* a single Ag adatom at a close-packed step of Cu(100): transition-state theory on PBEsol with r2SCAN+rVV10's prefactor (remark: the same calculation in r2SCAN+rVV10 missed its lab check on barriers) rate per path of hopping on the terrace (25 °C) 48000 s⁻¹, rate per path of hopping on the terrace (100 °C) 1.7e+06 s⁻¹, rate per path of hopping on the terrace (250 °C) 9.7e+07 s⁻¹, rate per path of hopping on the terrace (400 °C) 9.1e+08 s⁻¹
* a single Rh adatom at a B step (with a triangular microfacet), with Sn in every second site of its edge, of Rh(111): transition-state theory on r2SCAN+rVV10 with PBEsol's prefactor (remark: this method missed its lab check on barriers; the adatom is metastable, as it's lower once it enters or rearranges the surface; the slab's magnetism may be an artefact; the added element's arrangement is assumed) rate per path of hopping on the terrace (25 °C) 1.5e+09 s⁻¹, rate per path of hopping on the terrace (100 °C) 6.6e+09 s⁻¹, rate per path of hopping on the terrace (250 °C) 3.5e+10 s⁻¹, rate per path of hopping on the terrace (400 °C) 8.7e+10 s⁻¹